First-principles data

[HSE06-D3(BJ)//r2SCAN+rVV10] amorphous Si2N2O with 1.7 NH2, 3.4 OH and 3.4 NH per nm², etch step (*NH)2(*O)SiF + HF(g) → (*NH)2SiF2 + *OH (HF breaking the Si-O back bond), at the Si that starts bonded to F at 1.59, O at 1.64, N at 1.69 and N at 1.71 Å, whose 1.64 Å bond breaks, 1.18 nm² cell (remark: one patch of a glass that a learned potential made; one site of one small amorphous model; the surface is metastable, as it has a lower form): theoretical E_gap (thin slab, incl. surface states, before reaction) = 5.19 eV, pre-reaction highest occupied energy level of the slab with respect to vacuum = -6.20 eV, lowest unoccupied level of the slab relative to the vacuum level before reaction = -1.01 eV, theoretical thin-slab band gap including surface states at the transition state = 5.26 eV
[HSE06-D3(BJ)//r2SCAN+rVV10] hydroxylated α-cristobalite SiO2(101) (4.9 OH/nm², single silanols), etch step (*O)3Ge(OH) + HF(g) + H2O(g) → (*O)3GeF + H2O(g) + H2O(g) (HF replacing OH, with H2O as the proton's relay; Ge in place of the reacting Si atom), 1.63 nm² surface cell: theoretical E_gap (thin slab, incl. surface states, before reaction) = 7.52 eV, pre-reaction highest occupied energy level of the slab with respect to vacuum = -9.22 eV, lowest unoccupied level of the slab relative to the vacuum level before reaction = -1.70 eV, theoretical thin-slab band gap including surface states after the reaction step and removal of any gaseous product = 7.52 eV, top of the slab's occupied states relative to vacuum at the end of the step, with any evolved gas removed = -9.21 eV, position of the slab's lowest empty electronic level after the step and loss of any gaseous product (vacuum level set to zero) = -1.69 eV
[HSE06-D3(BJ)//r2SCAN+rVV10] silicon (100) surface in the 2×1 reconstruction with one hydrogen atom at each end of every dimer, etch step (*Si)2(*SiH)SiBr + HCl(g) → (*Si)2SiBrCl + *SiH2 (HCl breaking the Si-Si dimer bond), 1.18 nm² surface cell (remark: its k-points omit Γ, so the gap may be too wide): theoretical E_gap (thin slab, incl. surface states, before reaction) = 2.10 eV, pre-reaction highest occupied energy level of the slab with respect to vacuum = -5.72 eV, lowest unoccupied level of the slab relative to the vacuum level before reaction = -3.61 eV, theoretical thin-slab band gap including surface states after the reaction step and removal of any gaseous product = 2.16 eV, top of the slab's occupied states relative to vacuum at the end of the step, with any evolved gas removed = -5.69 eV, position of the slab's lowest empty electronic level after the step and loss of any gaseous product (vacuum level set to zero) = -3.53 eV
[HSE06-D3(BJ)//r2SCAN+rVV10] bare wurtzite ZnO(10-10), etch step CHF3(g) → CHF2 (on 1 O) + F (on 2 Zn) (CHF3 breaking its C-F bond), 1.34 nm² cell: theoretical E_gap (thin slab, incl. surface states, before reaction) = 2.51 eV, pre-reaction highest occupied energy level of the slab with respect to vacuum = -6.72 eV, lowest unoccupied level of the slab relative to the vacuum level before reaction = -4.21 eV, theoretical thin-slab band gap including surface states at the transition state = 2.51 eV, theoretical electronic gap of the thin slab model with surface-bound products, counting surface states = 2.47 eV
[HSE06-D3(BJ)//r2SCAN+rVV10] NH2/NH-terminated β-Si3N4(0001) (6.0 and 6.0 nm⁻², respectively), reaction N-SiH2I* + N → N-SiHI* + NH (hydrogen abstraction by a radical; following N-H* + SiH2I2 → N-SiH2I* + HI; the grafted Si is bonded to one NH of the surface), 1.50 nm² supercell: theoretical energy gap of the unreacted thin slab including surface states = 4.44 eV, vacuum-aligned highest occupied eigenvalue of the initial slab = -5.41 eV, slab LUMO energy relative to vacuum before the reaction step = -0.97 eV, theoretical band gap of the thin slab at the transition state (surface states included) = 2.52 eV, theoretical thin-slab band gap including surface states after the reaction and removal of any gaseous product = 2.53 eV, highest occupied orbital energy E_HOMO of the reacted slab (vacuum level at zero, any gaseous product desorbed) = -5.42 eV
[r2SCAN+rVV10] germanium (100) surface in the 2×1 reconstruction with one chlorine atom at each end of every dimer, etch step (*Ge)2(*GeCl)GeCl + H2O(g) → (*Ge)2GeCl(OH) + *GeHCl (H2O breaking the Ge-Ge dimer bond), 1.28 nm² surface cell (remark: its k-points omit Γ, so the gap may be too wide): theoretical E_gap (thin slab, incl. surface states, before reaction) = 1.32 eV, theoretical thin-slab band gap including surface states at the transition state = 1.34 eV, theoretical electronic gap of the thin slab model with surface-bound products, counting surface states = 1.34 eV
[HSE06-D3(BJ)//r2SCAN+rVV10] AlN(10-10) slab whose top Al atoms each carry one NH2 and whose top N atoms each carry one H, reaction N-AlMe(OiPr)* + N → N-Al(OiPr)(CH2)* + NH (hydrogen abstraction by a radical; following N-H* + AlMe2(OiPr) → N-AlMe(OiPr)* + CH4; the grafted Al is bonded to one N and one NH2 of the surface), 0.93 nm² supercell: theoretical energy gap of the unreacted thin slab including surface states = 4.92 eV, vacuum-aligned highest occupied eigenvalue of the initial slab = -5.89 eV, slab LUMO energy relative to vacuum before the reaction step = -0.97 eV, theoretical band gap of the thin slab at the transition state (surface states included) = 3.36 eV, theoretical thin-slab band gap including surface states after the reaction and removal of any gaseous product = 3.60 eV, highest occupied orbital energy E_HOMO of the reacted slab (vacuum level at zero, any gaseous product desorbed) = -5.80 eV
[HSE06-D3(BJ)//r2SCAN+rVV10] hydroxylated monoclinic HfO2(001), with 7.6 bridging OH per nm², reaction O-H* + AlMe3 → O-AlMe2* + CH4 (first ligand exchange), 1.06 nm² supercell: theoretical energy gap of the unreacted thin slab including surface states = 5.93 eV, vacuum-aligned highest occupied eigenvalue of the initial slab = -7.85 eV, slab LUMO energy relative to vacuum before the reaction step = -1.92 eV, theoretical thin-slab band gap including surface states after the reaction and removal of any gaseous product = 4.15 eV, highest occupied orbital energy E_HOMO of the reacted slab (vacuum level at zero, any gaseous product desorbed) = -6.73 eV, slab ε_LUMO referenced to the vacuum level (after the step, any evolved gas removed) = -2.57 eV
[HSE06-D3(BJ)//r2SCAN+rVV10] fluorinated monoclinic ZrO2(-111), with 18.0 F per nm², etch step *ZrF4 + HF(g) → *ZrF4-F + H (on 1 O) (HF splitting its H-F bond), at a site with one Zr that starts bonded to O at 1.97, O at 1.99, O at 2.24, F at 2.02, F at 2.07, F at 2.16 and F at 2.36 Å, 1.33 nm² cell (remark: the product is barely a minimum; the surface is metastable, as it has a lower form): theoretical electronic gap of the thin slab model with surface-bound products, counting surface states = 5.77 eV
[HSE06-D3(BJ)//r2SCAN+rVV10] MgO(100) (clean surface), etch step *MgF + HF(g) → *MgF-F + H (on 1 O) (HF splitting its H-F bond; once the site has reacted with 1 HF), 1.41 nm² surface cell: theoretical E_gap (thin slab, incl. surface states, before reaction) = 4.92 eV, pre-reaction highest occupied energy level of the slab with respect to vacuum = -6.66 eV, lowest unoccupied level of the slab relative to the vacuum level before reaction = -1.74 eV
[HSE06-D3(BJ)//r2SCAN+rVV10] H-covered AlN(0001)-2×2 with N adatoms, neutral P atom on N's site, 1.00 nm² supercell (remark: its k-points omit Γ, so the gap may be too wide): theoretical gap of the thin slab with its surface states (with P in the fourth atomic layer) = 4.30 eV, highest occupied level of the slab (with P in the fourth atomic layer, relative to vacuum) = -6.09 eV, lowest unoccupied level of the slab (with P in the fourth atomic layer, relative to vacuum) = -1.79 eV, theoretical gap of the thin slab with its surface states (with P in the sixth atomic layer) = 4.60 eV, highest occupied level of the slab (with P in the sixth atomic layer, relative to vacuum) = -6.37 eV, lowest unoccupied level of the slab (with P in the sixth atomic layer, relative to vacuum) = -1.77 eV
[HSE06-D3(BJ)//r2SCAN+rVV10] H-covered diamond(111), neutral Ge atom on C's site, 0.88 nm² supercell (remark: its k-points omit Γ, so the gap may be too wide): theoretical gap of the thin slab with its surface states (with Ge in the eighth atomic layer) = 3.30 eV, highest occupied level of the slab (with Ge in the eighth atomic layer, relative to vacuum) = -3.97 eV, lowest unoccupied level of the slab (with Ge in the eighth atomic layer, relative to vacuum) = -0.67 eV
[r2SCAN+rVV10] GaN(10-10) passivated with a single OH on every outermost Ga and a single H on every outermost N, etch step *Ga + *OH + HI(g) → *Ga-I + H2O(g) (HI turning OH into H2O), 0.99 nm² surface cell: theoretical E_gap (thin slab, incl. surface states, before reaction) = 2.88 eV, theoretical thin-slab band gap including surface states after the reaction step and removal of any gaseous product = 2.89 eV
[HSE06-D3(BJ)//r2SCAN+rVV10] 2×2-reconstructed InP(001) covered with adsorbed hydrogen, reaction InCH3(g) → InCH3* (adsorption of a growth species), one H on each dimer, 1.39 nm² cell (remark: its k-points omit Γ, so the gap may be too wide): theoretical gap of the thin slab with its surface states (before adsorption) = 1.89 eV, highest occupied level of the slab (before adsorption, relative to vacuum) = -5.30 eV, lowest unoccupied level of the slab (before adsorption, relative to vacuum) = -3.40 eV, theoretical gap of the thin slab with its surface states (with the molecule adsorbed) = 1.66 eV, highest occupied level of the slab (with the molecule adsorbed, relative to vacuum) = -5.09 eV, lowest unoccupied level of the slab (with the molecule adsorbed, relative to vacuum) = -3.42 eV
[HSE06-D3(BJ)//r2SCAN+rVV10] 4H-SiC(0001) with a single hydrogen atom chemisorbed on each first-layer Si atom, etch step (*C)3SiH + HCl(g) → (*C)3SiCl + H2(g) (HCl replacing H), 0.98 nm² surface cell (remark: on the hexagonally stacked one of this polytype's two terraces): theoretical E_gap (thin slab, incl. surface states, before reaction) = 3.44 eV, pre-reaction highest occupied energy level of the slab with respect to vacuum = -6.51 eV, lowest unoccupied level of the slab relative to the vacuum level before reaction = -3.07 eV, theoretical thin-slab band gap including surface states at the transition state = 3.36 eV, theoretical thin-slab band gap including surface states after the reaction step and removal of any gaseous product = 3.42 eV, top of the slab's occupied states relative to vacuum at the end of the step, with any evolved gas removed = -6.67 eV
[HSE06-D3(BJ)//r2SCAN+rVV10] Si0.5Ge0.5(100)-(2×1), with one H on each dimer atom, etch step (*Ge)2(*SiH)GeH + F(g) → (*Ge)2(*SiH)Ge• + HF(g) (F• taking H), 1.22 nm² cell (remark: its k-points omit Γ, so the gap may be too wide; one random arrangement of the alloy): theoretical E_gap (thin slab, incl. surface states, before reaction) = 2.07 eV, pre-reaction highest occupied energy level of the slab with respect to vacuum = -5.25 eV, lowest unoccupied level of the slab relative to the vacuum level before reaction = -3.18 eV, theoretical thin-slab band gap including surface states after the reaction step and removal of any gaseous product = 1.23 eV, top of the slab's occupied states relative to vacuum at the end of the step, with any evolved gas removed = -5.14 eV, position of the slab's lowest empty electronic level after the step and loss of any gaseous product (vacuum level set to zero) = -3.91 eV